| Compound | Symmetry | System | measured | Method | Remark | Result |
|---|---|---|---|---|---|---|
| Zr2Ti3Al3 | F222 | - | - | MACE-MPA-0 (machine-learned potential) | - | bulk elastic modulus 112 GPa |
| FeRuSrO6 | P312 | Os(Fe), 1 in every 6 substituted | - | OFR2 | doubtful: the moment doesn't fit the electron count, so bands are partly filled on this k-mesh | net magnetic moment of the simulation cell (spin only) 17.74 μB; largest on-site spin moment 1.973 μB |
| Ga3Mn3Pt2PdBa3 | Cm | - | - | PBEsol+DMFT | - | largest local d moment surviving at long times in the paramagnet 3.616 μB; maximum equal-time d-shell moment 3.728 μB |
| NiPtGe2 | P2_1/m | - | - | DFT-HSE06 | doubtful: it includes the strain energy of another functional's geometry | formation energy -0.5 eV/atom |
| ordered InP0.5Sb0.5(010) surface | Cm | d_slab = 6.6 Å | - | DFT-PBEsol | - | surface energy γ 0.5 J/m2 |
| Mn2Pt3Ni3La4Si8 | C2 | - | - | SevenNet-l3i5 (machine-learned potential) | - | volume per atom 17 Å3/atom |
| Y3IrAl3SnGe | P3 | neutral C interstitial, 27-atom cell | - | optB86b-vdW | - | density of states within about 0.4 eV of the Fermi energy 0.354 states/eV per atom |
| Ti8C4N3O | R-3m | - | - | DFT (LDA) | - | density of states within about 0.4 eV of the Fermi energy 0.339 states/eV per atom |
| SnCd4S5 | I4/mmm | V(Cd)× (site 2 of 2), simulation box of 50 atoms | - | optB88-vdW | - | density of states within about 0.4 eV of the Fermi energy 0.136 states/eV per atom |
| MoOBr4 | I4 | N substituting for O, 1 in 5 | - | rVV10 | - | substitutional energy 3.6 eV |
| AlCuNiTi | F-43m | - | - | DFT-r2SCAN | - | a 5.909 Å; density 6.346 g/cm³; average nearest-neighbor distance ⟨d_NN⟩ 2.559 Å; smallest interatomic separation 2.559 Å |
| Co6BGe2 | P-62m | - | - | DFT-HSE06 | doubtful: the cells may be in different spin or electronic states, so their differences needn't come from the stated change | density of states within about 0.4 eV of the Fermi energy 0.268 states/eV per atom; spin polarization ratio near the Fermi energy -31.92 %; largest on-site spin moment 1.599 μB |
| aluminum nitride | R3m | V(Al)× (site 1 of 5), simulation box of 70 atoms | undoped AlN (adamantine, P63mc): band gap 6.2 eV (300 K) | DD-RSH-CAM | doubtful | calculated widest gap in the density of states around E_F 2.202 eV |
| PdSrSi3 | I4mm | - | - | optPBE-vdW | - | density of states within about 0.2 eV of the Fermi energy 0.335 states/eV per atom |
| indium vanadate | Cmcm | - | - | DFT-HSE06 | - | calculated bandgap energy 4.7 eV |
| lithium iodate | P3 | V(Li)×, pure-element reservoirs, 30-atom supercell | - | DFT-PBEsol | - | E_form 4.8 eV |
| YCu4Zn2 | I4/mmm | (100) surface, 9.5 Å film | - | DFT-HSE06 | doubtful | density of states within about 0.2 eV of the Fermi energy 0.303 states/eV per atom |
| Ru2LaB2(010) surface | Fddd | d_slab = 9.1 Å | - | DFT-PBEsol | - | density of states within about 0.2 eV of the Fermi energy 0.612 states/eV per atom |
| La2Sc2In2O | I4/mmm | neutral H interstitial, 35-atom cell | - | DFT (LDA) | - | density of states within about 0.4 eV of the Fermi energy 0.612 states/eV per atom |
| B11 AgTi | - | Fe(Ag), 1 in every 16 substituted | - | MACE-MPA-0 (machine-learned potential) | - | substitutional energy 1.1 eV |
| Ir8Cu | I4/mmm | (110) surface, 5.7 Å film | - | DFT-PBEsol | - | density of states within about 0.2 eV of the Fermi energy 1.191 states/eV per atom |
| Mg4Pt3 | R-3m | - | - | WC | - | density of states within about 0.2 eV of the Fermi energy 0.321 states/eV per atom |
| Mg2SeI2 | P-3m1 | free-standing 2D crystal, 1 layer thick | - | PBEsol+D3(BJ) | - | electron affinity (EA) 3.6 eV |
| Ti2ZrHf2S10 | P3m1 | Br(S) (site 8 of 10), 1 in every 30 substituted | - | rVV10 | - | substitutional energy 0.3 eV |
| RuSr3O6 | R-3 | V(Sr)×, simulation box of 40 atoms | - | DFT-PBEsol | - | density of states within about 0.4 eV of the Fermi energy 0.452 states/eV per atom; spin polarization ratio near the Fermi energy 64.24 %; net magnetic moment of the simulation cell (spin only) 6 μB; largest on-site spin moment 0.882 μB |
| Cu5Au3 | Cmmm | Zn(Cu) (site 1 of 3), 1 in every 20 substituted | - | optPBE-vdW | - | density of states within about 0.4 eV of the Fermi energy 0.278 states/eV per atom |
| AgCuNiSn | R-3m | neutral Ni vacancy, 32-atom cell | - | DFT (LDA) | - | density of states within about 0.4 eV of the Fermi energy 0.417 states/eV per atom |
| CoSeBr | Pmmn | free-standing 2D crystal, 1 layer thick | - | PBEsol+DMFT | - | largest local d moment surviving at long times in the paramagnet 0.164 μB; maximum equal-time d-shell moment 1.358 μB; ratio of the quasiparticle effective mass to the band mass 1.543 |
| inverse Heusler CoFe2Ge(110) surface | - | d_slab = 4.0 Å | - | DFT-PBEsol | - | largest on-site spin moment 2.739 μB |
| Zr4NS | I4_1md | - | - | DFT-r2SCAN | - | density of states within about 0.4 eV of the Fermi energy 0.491 states/eV per atom |
| iron digermanide | I4/mcm | Co(Fe), 1 in every 8 substituted | - | DFT-r2SCAN | - | substitutional energy 0.0 eV |
| DyNi2P2 | I4/mmm | - | - | OFR2 | - | net spin moment 0.9 μB/atom |